Simulation summary

At the DFT (r2SCAN) level, NaCl-type AmAs shows a density of states within about 0.4 eV of the Fermi level of 2.200 states/eV per atom, a spin polarisation near the Fermi level of 91.25 %, a shear modulus (Hill average) of 40.78 GPa, a Young's modulus (Hill average) of 100.3 GPa, an elastic constant C11 of 159.8 GPa and an elastic constant C12 of 12.71 GPa.
At the DFT (r2SCAN) level, vanadium replacing Mo in A15 GeMo3 (Pm-3n, No. 223) (substituted fraction x = 1/24) shows a substitution energy of -0.65 eV.